Computed values

- Al2NiZr (Cmcm, orthorhombic): DFT-r2SCAN C11 248 GPa, C12 59.4 GPa, C13 126 GPa, C22 258 GPa, C23 86.2 GPa, C33 199 GPa
- GeOSe (C2): r2SCAN+rVV10 average QTAIM atomic volume of Ge 11.6 Å^3, average QTAIM atomic volume of O 17.6 Å^3, average QTAIM atomic volume of Se 36.0 Å^3